DFT results

According to HSE06 hybrid DFT, K2YBiS4 (P2/m, monoclinic) has an atomic volume of 27 Å³/atom.
At the PET-OMat-S (machine-learned potential) level, In4Ga3Sb3As4 (R3m, rhombohedral) shows an atomic volume of 30 Å³/atom.
At the r2SCAN meta-GGA level, Rb2LiBi (Cmcm, orthorhombic) shows an atomic volume of 42 Å³/atom.
According to r2SCAN+D4, Ga2Al3P4As (Imm2, orthorhombic) has an atomic volume of 21 Å³/atom.
According to HSE06 hybrid DFT, LaSn2Sb (P4/mmm, tetragonal) has an atomic volume of 28 Å³/atom.
According to PBE0-1/3+SOC, CuAgGeS2Te (P1, triclinic) has an atomic volume of 23 Å³/atom.
At the r2SCAN meta-GGA level, Li2PbI4 (C2/m) shows an atomic volume of 38 Å³/atom.
At the r2SCAN meta-GGA level, Pt2Mo-type MoNi2 (Immm, orthorhombic) ((001) plane strained biaxially by -3%) shows an atomic volume of 12 Å³/atom.